Computed values

clean Si(111)-2×2 with adatoms, band of the Si-H stretch of SiH bonded to four Si (one mode per cell) at the reacting site after the step SiH4(g) → SiH3* + H* (at an adatom and the nearest rest atom (bare Si and bare Si)), 1.5 nm² cell by DFT-PBEsol (remark: the product may have lower forms) => bond length averaged over the stretching bonds 1.513 Å
α-cristobalite SiO<sub>2</sub>(101) slab bearing 4.9 single silanols (≡Si-OH) per square nanometer of surface, band of the Hf-O stretch of OH bonded to Hf (mixed with the bend of OH bonded to Hf; the 2nd highest in wavenumber of 3 such; one mode per cell) at the reacting site before the step Hf-O-H* + SiCl4 → Hf-O-SiCl3* + HCl (earlier: HfCl4 binds at O-H and loses Cl as HCl, then H2O replaces the grafted group's Cl with OH, releasing HCl (three times)), 1.6 nm² cell by rev-vdW-DF2 => bond length averaged over the stretching bonds 1.995 Å
Ge(100)-(2×1) surface made up of H–Ge–Ge–OH dimers with all OH groups on one side of the row, band of the antisymmetric C-H stretch of CH3 bonded to N (the 3rd highest in wavenumber of 3 such; 4 modes per cell) at the reacting site after the step O-H* + Hf(NEtMe)4 → O-Hf(NEtMe)3* + HNEtMe, 1.3 nm² cell by rev-vdW-DF2 (remark: the product may have lower forms) => bond length averaged over the stretching bonds 1.110 Å
β-Si<sub>3</sub>N<sub>4</sub>(0001) with NH<sub>2</sub> and NH coverages of 6.0 and 6.0 nm⁻², band of the N-H stretch of weakly hydrogen-bonded NH bonded to two Si (one mode per cell) at the reacting site before the step N-H* + SiMe2(NMe2)2 → N-SiMe2(NMe2)* + HNMe2, 1.5 nm² cell by DFT-PBEsol => bond length averaged over the stretching bonds 1.040 Å
hydroxylated monoclinic HfO2(-111), with 2.3 terminal OH and 2.3 bridging OH per nm², band of the Si-N stretch of N bonded to two C, Hf and Si (mixed with the skeletal bend at N bonded to two C, Hf and Si; symmetric Si-C stretch of CH3 bonded to Si; one mode per cell) at the reacting site after the step O-H* + SiMe2(NMe2)2 → O-SiMe2(NMe2)* + HNMe2, 1.3 nm² cell by DFT-PBEsol (remark: the product may have lower forms) => bond length averaged over the stretching bonds 1.830 Å
hydroxylated (0001) surface of α-Al<sub>2</sub>O<sub>3</sub> at a bridging OH coverage of 15.3 nm⁻², band of the O-H stretch of weakly hydrogen-bonded OH bonded to two Al (2 modes per cell) at the reacting site after the step O-H* + SiCl4 → O-SiCl3* + HCl, 1.4 nm² cell by rev-vdW-DF2 (remark: the product may have lower forms) => bond length averaged over the stretching bonds 0.970 Å
Si0.5Ge0.5(100), with OH on each dimer's Si and H on its Ge, on alternate sides of the row, band of the Si-O stretch of OH bonded to Si (mixed with the bend of OH bonded to Si; motion of the slab's own bonds; the lower in wavenumber of 2 such; 4 modes per cell), 1.2 nm² cell by DFT-PBEsol (remark: one random arrangement of the alloy) => bond length averaged over the stretching bonds 1.671 Å